Computed values

| Crystal | Symmetry | System | Functional | Remark | Result |
|---|---|---|---|---|---|
| a-InGaO (In:Ga = 1:1) | - | quenched, defect-free, sample ID 5 | HSE06 ΔSCF on r²SCAN geometries | such values missed their lab check; a learned potential made the glass | change in the average core-level separation E_b(O 1s) − E_b(In 3d) compared with the In2O3 crystal 0.13 eV; offset of the mean oxygen 1s minus gallium 2p binding-energy difference from the crystalline beta-Ga2O3 value -0.45 eV |
| Σ3 (111)[1-10] STGB in fcc Au | - | pulled along its normal at 0 K with the lateral lattice held, 12-site bicrystal 2.9 Å across at its narrowest with boundaries 14 Å apart | PBEsol | not checked against measurements; too small to tell from the scatter between runs | relative ideal tensile strength change compared with the pristine crystal tensioned along the same axis in its primitive cell -5.9 % |
| H interstitial near the amorphous Al2O3/amorphous SiO2 interface | - | distance to interface 1 = 3.6 Å, in a-SiO2, CN(O) = 1 at q = +1, CN(Si) = 1 at q = -1 | r2SCAN | one site in one model; one charge is only metastable; its depth differs with its charge; the same calculation in HSE06 missed its lab check | ε(+1/0) − E_VBM, a-Al2O3 4.45 eV |
| the hcp Ru(0001) / 7 atomic planes of N-terminated rock-salt TaN(111) / hcp Ru(0001) junction | - | listed from the bottom up, matched at 4:3:4 surface cells, strained by up to 0.3%, each crystal's close-packed rows turned from the last one's by 30° then 30° | r2SCAN | an idealized interface; a layer is distorted or partly rebuilt | interlayer spacing between the lower Ru and the TaN 2.81 angstrom; nearest-neighbor Ru-N distance (shortest) across the lower TaN/Ru interface 3.28 angstrom |
| the reaction Ni(C2H4)Cl* → NiCl* + C2H4* on Al-terminated NiAl(100) | - | - | optB88-vdW//rev-vdW-DF2 | the same calculation in rev-vdW-DF2 missed its lab check | barrier height from the adsorbed reactant to the transition state 0.57 eV |
| oxygen vacancy with incorporated sulfur near the interface between amorphous SiO2 and the amorphous InGaZnO4 beneath it | - | at a depth of 6.4 Å in amorphous InGaZnO4 from interface 1 | HISS | one site in one model; a nearby site is lower; a lower state of another sort isn't counted; a lower structure may be missing; the passivant doesn't stay bonded at the defect; includes a wider rearrangement of the stack; an unsure charge correction; not checked against measurements | E_bind of S (isolated-atom reference, positive = stable against loss of the atom), E_F at the amorphous InGaZnO4 VBM 12.99 eV; energy required to remove the S atom to a free atom, with the Fermi level at midgap of amorphous InGaZnO4 5.88 eV |
| the reaction Si3H8* + Cl* → SiH3SiH2SiH2* + HCl* on Si-terminated HfSi(210) (axes b < c < a) | - | - | harmonic transition-state theory on rev-vdW-DF2 | this method missed its lab check on barriers; an adsorbate has partly split; a reactant or product has no intact minimum | lg(k_f/s⁻¹) at 200 °C, site-normalised, unit coverages -7.5; lg(k_f/s⁻¹) at 300 °C, site-normalised, unit coverages -3.8; lg(k_f/s⁻¹) at 400 °C, site-normalised, unit coverages -1.1 |
| solid Hf(C9H19O4Si2)2(OSiMe3)2 (C9H19O4Si2 has SMILES C[Si](C)(C)OC(=O)C=C([O-])O[Si](C)(C)C) | - | molecular crystal, sp. gr. C2/c, Z(primitive) = 2, assumed isotypic with the Zr analogue | rev-vdW-DF2 | this method missed its lab check on differences between like compounds | Δ_subE_ZPE -6.7 kJ mol⁻¹ |
| interstitial Cl diffusion along the (11-22) twin boundary in WC-type TaN | - | - | PBEsol | not checked against measurements | migration activation energy E_a,m parallel to [1-100] 3.27 eV; migration activation energy E_a,m parallel to [11-2-3] 0.46 eV |
| extra Ag atom in organosilicate glass (SiCOH) with CH2 as a quarter of its bridges | - | charge state q = +1, lowest-energy site per supercell, averaged over supercells | r2SCAN | the glass is a bond-switching model | Ag Bader charge 0.74 e; net spin magnetization 0.0 μ_B |
| the first transition state in the aqueous oxidation of the Si-Ge bond of Si(OH)3-GeH3 (a cluster model of SiGe) by peracetic acid with HF | - | 3 further explicit waters, etchant at 1 mol/L, its parts already together, multistep oxidation; at this point: Si-O forms and H transfer | ωB97M-V/SMD//B3LYP-D4 | - | Wiberg bond order (WBO) of the silicon–germanium bond to the leaving group 0.88; intrinsic atomic orbital partial charge on the central silicon atom 1.55 e; charge of the departing Ge atom in the intrinsic atomic orbital basis 0.13 e; Wiberg bond index of the forming Si–O bond 0.23 |
| MgZnO2 (Pmc21) with 6.25% of the Mg sites occupied by Mo (1.3×10²¹ cm⁻³) | - | ordered alloy, periodic array of neutral dopants, at the undoped r2SCAN lattice, site symmetry 1 | r2SCAN | the same calculation in HSE06 missed its lab check; another form is close in energy, and other methods may prefer it | [m_opt(SOC) − m_opt(no SOC)]/m_opt(no SOC) for the rigid-band pristine host with the same number of electrons 0.0 % |
| cubic CdTe (cadmium telluride) | F-43m, No. 216 | missing tellurium atom at the cadmium-terminated core of the 30° Shockley partial, Burgers vector 1/6⟨112⟩, line along ⟨110⟩, glide plane (111), core structure: glide set, unreconstructed, one defect per 18.5 Å of line | dielectric-dependent r²SCAN hybrid on r²SCAN geometries | the same calculation in r2SCAN missed its lab check in Si | E_b to the dislocation (E_b > 0 attractive), E_F at midgap, q_core = 0, q_bulk = +2 0.09 eV |
| amorphous In-Ga-Zn-O (In:Ga:Zn = 2:3:1) | - | O atom (neighbours Ga at 1.83 Å (which has 4 O), Zn at 1.89 Å (5 O), In at 2.16 Å (5 O); 2.97 Å from the defect) at an O vacancy (charge 0; the missing O was bonded to 2 In and 1 Ga; nearest metals Ga at 1.5 Å, In at 2.4 Å, In at 2.5 Å, Zn at 2.9 Å and Ga at 2.9 Å) | r²SCAN with half a core hole | such values missed their lab check; a learned potential made the glass | oxygen K-edge absorption threshold shift ΔE relative to the same atom in the absence of the defect -0.28 eV; shift in the center of gravity of the O K-edge absorption relative to the same atom without the defect -0.04 eV |
| a-InGaO (In:Ga = 2:1) | - | In atom (bonded to 4 O and 1 H; to 5 O without the defect; 1.94 Å from the defect) at interstitial H (charge -1; as H on metal; nearest metals In at 1.9 Å, In at 1.9 Å, Ga at 2.3 Å, In at 3.2 Å and Ga at 3.3 Å) | LAK on r²SCAN geometries | such values missed their lab check, which had only other elements; a learned potential made the glass; usually not the lowest form at this charge | ¹¹⁵In nuclear quadrupole coupling constant (C_Q) 283 MHz |
| substitutional O replacing the dangling-bond As of the Ga3 back-bonded site near the HfO2–GaAs(110) interface | - | in GaAs, 1.1 Å from interface 2 (lower (110) face of GaAs, against HfO2) | HISS | one site in one model; a metastable level in HSE06; includes a wider rearrangement of the stack; the carrier is trapped on other atoms nearby; the same calculation in HSE06 missed its lab check | ε(0/-1) − E_VBM, GaAs 1.20 eV |
| otherwise H-terminated diamond (110) surface | - | reaction CH3* + H* → CH4(g) (recombinative desorption) at two bonded surface atoms (C-CH3 and C-H), 1.07 nm² surface cell | ωB97M-V//r²SCAN+rVV10 | not checked against measurements | reaction energy ΔE_r to the isolated products 2.34 eV; energy of reaction to the adsorbed products (desorption not included) 2.17 eV; E_des (product) 0.18 eV |
| GaAs (F-43m) with Sn on 6.25% of the As sites (1.4×10²¹ cm⁻³) | - | periodic array of neutral dopants, at the undoped r2SCAN lattice, no spin-orbit coupling | LAK on r²SCAN geometries | not checked against measurements | Fermi level position below the valence band maximum 0.274 eV; CBM position above E_F 1.444 eV |
| SiF4(ads) → SiF3(ads) + F(ads) over Si-precovered (14.4 per nm²) Ru/Si-terminated RuSi(110) of the CsCl type | - | surface cell area 0.97 nm² | rev-vdW-DF2 | this method missed its lab check on clean surfaces' barriers; the surface itself rearranges | E_a of the reverse step, with the products adsorbed apart as the reference 1.18 eV |
| SiHCl3* → SiHCl2* + Cl* step on Si-terminated t-WSi2(112) at a CH3 precoverage of 4.8 nm⁻² | - | surface cell area 1.24 nm² | harmonic transition-state theory on r²SCAN+rVV10//rev-vdW-DF2 | the same calculation in rev-vdW-DF2 missed its lab check on clean surfaces' barriers; the barrier may be too high, as the path starts above the reactants' lowest state; the layer rearranges into a higher form than its reference, and a lower one may exist | log₁₀ of the forward rate constant k_f (s⁻¹) at 200 °C -8.8; log₁₀ of the forward rate constant k_f (s⁻¹) at 300 °C -5.2; log₁₀ of the forward rate constant k_f (s⁻¹) at 400 °C -2.7; log10(s_r) at 300 °C, with s_r the reactive sticking coefficient without blocking by the layer -18.9 |
| Zn_Si defect 2.6 Å beneath the Si/Ti-terminated (0001) surface of Ti5Si3 | - | - | rev-vdW-DF2 | this method missed its lab check on pure metals | substitutional energy of Zn at the Si site (μ_Zn and μ_Si from the pure solids) 1.69 eV; ΔE_seg (this site minus the equivalent site at 5.1 Å depth) -0.10 eV |
| Zr(CH3O)(MeCp)2 adsorbed on Si-terminated ZrSi2(021) (axes c < a < b) | - | - | rev-vdW-DF2 | - | C-O bond length of the adsorbed species 1.43 angstrom |
| the gas-phase ligand exchange SiBr4 + Al(N(CH3)2)3 → SiBr3N(CH3)2 + Al(N(CH3)2)2Br | - | - | transition-state theory with Eckart tunneling on r²SCAN-D4//ωB97X-D3(BJ) | not checked against measurements | log10 rate constant (cm3 molecule-1 s-1, 100 °C, high-P limit) -18.4; log10 rate constant (cm3 molecule-1 s-1, 200 °C, high-P limit) -17.9; log10 rate constant (cm3 molecule-1 s-1, 300 °C, high-P limit) -17.5; log10 rate constant (cm3 molecule-1 s-1, 400 °C, high-P limit) -17.2 |
| amorphous SnO2 | - | reaction Sn-O + H2O → Sn-OH + H-O of one molecule with one Sn-O bond, at one 2.22 Å bond picked as typical, with the attacked Sn bonded to 7 O, and the leaving O to 3 Sn at angles of 113° and 139° to the bond | PBE0-D3(BJ) on r²SCAN+rVV10 geometries | a learned potential made the glass | calculated HOMO–LUMO gap at Γ of the initial molecule-free cell 2.87 eV; calculated Γ–Γ gap of the periodic cell at the reactant-complex geometry 2.86 eV |
| one Zr adatom at the A step of Co(0001), the step with a square microfacet | - | - | transition-state theory on r²SCAN+rVV10 with RPBE's prefactor | this method missed its lab check on barriers; only a scale, as the barrier is under 3 kT | hop frequency per pathway on the terrace at 400 °C 1.6e+11 s⁻¹ |
| a Si dangling bond (backed by three C) with B in place of the Si near the interface of nitrided SiO2 on the polar faces of 4H-SiC | - | 0.7 Å into the 4H-SiC from interface 1, the Si face, (0001), of 4H-SiC against nitrided SiO2 | HSE06 | one site in one model | net spin magnetic moment in charge state -2 0.00 μ_B; shortest bond distance from the B atom, to a neighbouring C, charge state -2 1.694 angstrom; intrinsic atomic orbital (IAO) partial charge of B in charge state -2 -0.25 e |
| S on As's site with added H near the interface of Al2O3 on As-terminated In0.5Ga0.5As(001) | - | at a depth of 4.0 Å in In0.5Ga0.5As, measured from interface 1 between its upper As-terminated (001) face and Al2O3 | HSE06 | one site in one model; its depth differs with its charge; not checked against measurements | H binding energy E_b (free-atom reference, E_F at the In0.5Ga0.5As VBM, positive = bound) 1.78 eV |
| gas-phase protolysis Rh(C2H4)2(acac) + HBr → Rh(C2H4)2Br + Hacac | - | Hacac: acetylacetone (enol), acac: acetylacetonate | ωB97M-V//ωB97X-D3(BJ) | this method missed its lab check on activation energies; the saddle lies below the separated products | 298 K activation enthalpy for the singlet channel measured from the separated-reactant asymptote 12.3 kJ mol⁻¹ |
| Mg-doped InAlP2 (P-4m2, 3.12% of In sites substituted, 3.4×10²⁰ cm⁻³) | - | ordered alloy supercell, periodic charge-neutral doping, pristine r2SCAN lattice constants, SOC not included | r2SCAN | not checked against measurements | E_VBM − E_F (pristine host, rigid bands, equal hole concentration) 0.151 eV; N(E_F) of the undoped host with rigid bands at the same hole concentration 4.2e+21 per eV per cm³ |
| 4H-SiC | - | Sc at the Si position complexed with vanadium at the Si position, 4H polytype, charge -1, spin 1/2, on the quasi-cubic site of Si and the quasi-cubic site of Si, about C1 symmetry, nucleus: Si with 4 C at 1.86 to 1.89 Å, 3.07 Å from the atom with the most spin, mean of 2 alike | HSE06 | the isotropic part lacks core polarization | A_iso(²⁹Si) -24.6 MHz; b(²⁹Si) (A∥ = a + 2b) -1.61 MHz |
| O vacancy with 2 H atoms added near the interface between orthorhombic Hf0.5Zr0.5O2(100) and amorphous SiO2 | - | at a depth of 5.7 Å in amorphous SiO2 from interface 1 | HSE06 | one site in one model; includes a wider rearrangement of the stack; not checked against measurements | total detachment energy of 2 H to free atoms at unchanged charge state +2 6.50 eV; total detachment energy of 2 H to free atoms at unchanged charge state +1 4.11 eV; binding energy (positive if bound) relative to 2 free H atoms (Fermi level at mid-gap of orthorhombic Hf0.5Zr0.5O2) 6.50 eV |
| α-cristobalite SiO2(101) with a single-silanol density of 4.9 nm⁻² | - | band of the bend of OH bonded to Si and Zn (one mode per cell) at the reacting site after the step Zn-O-H* + Hf(NMe2)4 → Zn-O-Hf(NMe2)3* + HNMe2 (earlier: ZnMe2 binds at O-H and loses Me as CH4, then H2O replaces the grafted group's Me with OH, releasing CH4), cell area 1.6 nm² | rev-vdW-DF2 | such values missed their lab check in r2SCAN+rVV10; the product may have lower forms | ω_harm 1043 1/cm |